Computed values

An O atom (bonded to 2 Ga and 1 Zn; 2.05 Å from the defect) at interstitial H (charge +1; as a hydroxyl; nearest metals Zn at 2.6 Å, In at 2.6 Å, In at 2.7 Å, Zn at 2.9 Å and Ga at 3.2 Å) in a-InGaZnO₄ (cooling rate 270 K/ps) was studied in r2SCAN (remark: not checked against measurements; a learned potential made the glass; includes a lasting rearrangement of the glass; without the cell's charged background, about 0.2 eV higher per unit of positive charge; with the core hole its sign may differ), where its O 1s BE shift (initial state only) vs. mean O BE of the defect-free film equals 0.58 eV and its initial-state O 1s core-level shift (CLS) from the same atom's binding energy in the pristine structure equals 0.32 eV.
Within r2SCAN, an O atom (bonded to 1 In and 2 Ga; 3.44 Å from the defect) at interstitial H (charge +1; as a hydroxyl; nearest metals Ga at 2.5 Å, Ga at 2.6 Å, In at 2.8 Å, Ga at 2.8 Å and In at 2.9 Å) in amorphous indium gallium oxide with an atomic In:Ga ratio of 1:5 (remark: not checked against measurements; a learned potential made the glass; without the cell's charged background, about 0.2 eV higher per unit of positive charge; with the core hole its sign may differ) is found to have an O 1s BE shift (initial state only) vs. mean O BE of the defect-free film of -0.29 eV and an initial-state O 1s core-level shift (CLS) from the same atom's binding energy in the pristine structure of 0.16 eV.
Within r2SCAN, an O atom (bonded to 2 In and 2 Zn; 3.18 Å from the defect) at an O vacancy holding one H (charge +1; as H on metal; the missing O was bonded to 3 In and 1 Zn; nearest metals In at 2.0 Å, In at 2.1 Å, Zn at 2.5 Å, In at 2.6 Å and Zn at 3.2 Å) in amorphous In-Ga-Zn oxide (In:Ga:Zn = 2:1:3) (remark: not checked against measurements; a learned potential made the glass; without the cell's charged background, about 0.2 eV higher per unit of positive charge; with the core hole its sign may differ) is found to have an O 1s BE shift (initial state only) vs. mean O BE of the defect-free film of 0.06 eV and an initial-state O 1s core-level shift (CLS) from the same atom's binding energy in the pristine structure of 0.06 eV.
Within r2SCAN, an O atom (bonded to 1 In and 2 Zn; 3.27 Å from the defect) at an O vacancy holding one H (charge +1; as H on metal; the missing O was bonded to 4 Zn; nearest metals Zn at 1.9 Å, Zn at 2.0 Å, Zn at 2.1 Å, Zn at 2.7 Å and Zn at 3.4 Å) in amorphous indium zinc oxide with an atomic In:Zn ratio of 1:3 (remark: not checked against measurements; a learned potential made the glass; without the cell's charged background, about 0.2 eV higher per unit of positive charge; with the core hole its sign may differ) is found to have an O 1s BE shift (initial state only) vs. mean O BE of the defect-free film of -0.04 eV and an initial-state O 1s core-level shift (CLS) from the same atom's binding energy in the pristine structure of 0.06 eV.
Within r2SCAN, an O atom (bonded to 1 In, 1 Ga and 2 Zn; 3.71 Å from the defect) at interstitial H (charge -1; as H on metal; nearest metals Zn at 1.7 Å, Zn at 1.9 Å, In at 2.3 Å, Ga at 2.4 Å and Zn at 3.1 Å) in amorphous 5:1:3 indium-gallium-zinc oxide (remark: not checked against measurements; a learned potential made the glass; usually not the lowest form at this charge; without the cell's charged background, about 0.2 eV higher per unit of positive charge; with the core hole its sign may differ) is found to have an O 1s BE shift (initial state only) vs. mean O BE of the defect-free film of 0.43 eV and an initial-state O 1s core-level shift (CLS) from the same atom's binding energy in the pristine structure of 0.11 eV.
An O atom (bonded to 3 In; 2.67 Å from the defect) at interstitial H (charge -1; as a hydroxyl; nearest metals Ga at 2.6 Å, In at 2.6 Å, In at 2.6 Å, Ga at 3.1 Å and In at 3.2 Å) in amorphous In-Ga oxide (In:Ga = 1:1) was studied in r2SCAN (remark: not checked against measurements; a learned potential made the glass; it may ionize in a larger cell; metals trap two of the electrons, and in HSE06 such forms are almost never as stable as charge +1; includes a lasting rearrangement of the glass; without the cell's charged background, about 0.2 eV higher per unit of positive charge; with the core hole its sign may differ), where its O 1s BE shift (initial state only) vs. mean O BE of the defect-free film equals -0.56 eV and its initial-state O 1s core-level shift (CLS) from the same atom's binding energy in the pristine structure equals -0.26 eV.
An O atom (bonded to 2 Ga and 1 Zn; 3.02 Å from the defect) at interstitial H (charge +1; as a hydroxyl; nearest metals Zn at 2.4 Å, Zn at 2.4 Å, Zn at 2.6 Å, Ga at 2.8 Å and Zn at 2.8 Å) in amorphous 1:3:6 indium-gallium-zinc oxide was studied in r2SCAN (remark: not checked against measurements; a learned potential made the glass; includes a lasting rearrangement of the glass; without the cell's charged background, about 0.2 eV higher per unit of positive charge; with the core hole its sign may differ), where its O 1s BE shift (initial state only) vs. mean O BE of the defect-free film equals 0.07 eV and its initial-state O 1s core-level shift (CLS) from the same atom's binding energy in the pristine structure equals -0.07 eV.
An O atom (bonded to 1 In and 2 Ga; to 1 In and 3 Ga without the defect; 2.28 Å from the defect) at an O vacancy (charge +2; the missing O was bonded to 3 In and 1 Ga; nearest metals Ga at 2.3 Å, In at 2.3 Å, In at 2.4 Å, In at 2.7 Å and Ga at 2.9 Å) in amorphous In-Ga oxide (In:Ga = 1:2) was studied in r2SCAN (remark: not checked against measurements; a learned potential made the glass; without the cell's charged background, about 0.2 eV higher per unit of positive charge; with the core hole its sign may differ), where its O 1s BE shift (initial state only) vs. mean O BE of the defect-free film equals -0.05 eV and its initial-state O 1s core-level shift (CLS) from the same atom's binding energy in the pristine structure equals -0.27 eV.